Calculated properties

bare W(110), reaction Hf(NMe2)4 → C8H23HfN4* + H* (by C-H scission; Hf(NMe2)4 = tetrakis(dimethylamido)hafnium) at a full inhibitor layer of butanal (bound by butanal → C4H7O* + ½ H2; 4.0 per nm²), less one molecule per cell,, 1.48 nm² cell
functional: r²SCAN+rVV10
length of the reacting C–H bond in the transition-state structure: 1.58 angstrom
length of the reacting H–W bond in the transition-state structure: 1.84 angstrom
length of the reacting C–W bond in the transition-state structure: 2.34 angstrom

amorphous In-Ga-Zn oxide (In:Ga:Zn = 3:1:2), In atom (bonded to 6 O at 2.07 to 2.62 Å), defect-free, quenched sample 6
functional: r²SCAN with semicore states
remark: such values missed their lab check, which had only other elements; a learned potential made the glass
¹¹⁵In quadrupolar coupling constant C_Q: -227 MHz

the gas-phase dissociative ionization e⁻ + Ru(CO)4(NH3) → Ru(CO)4 + NH3⁺ + 2 e⁻
functional: r²SCAN-D4//ωB97X-D3(BJ)
remark: not checked against measurements
thermochemical threshold at 0 K: 10.90 eV

α-quartz SiO2 in P3221, interstitial F next to interstitial H, charge +1, spin 1/2, about C1 symmetry, nucleus: H with 1 O at 1.01 Å, part of the defect, 4.11 Å from the atom with the most spin
functional: hybrid DFT (HSE06)
remark: HSE06, which gave the structure, may spread the hole too far
isotropic component of the ¹H hyperfine tensor: 0.89 MHz
T(¹H) (A∥ = A_iso + 2T): 1.10 MHz
local spin population from Voronoi analysis: 0.000 electrons